DFT results

Compound  Space group  Functional  Energy of formation [eV per atom]
FeSnO4H  Pmc21, no. 26  r²SCAN+U  -1.61